Formula & System & Theory & Energy of the S = 0 state relative to the S = 1 state [kJ/mol] & Energy of the S = 2 state relative to the S = 1 state [kJ/mol] \\
\hline
gaseous Cr(CH2tBu)4 (CH2tBu has SMILES CC(C)(C)[CH2-]) & from the crystal with space group Pbca, 8 formula units per primitive cell, an ordered model of a disordered crystal & r2SCAN on an unrelaxed geometry taken from a crystal & 186 & 307 \\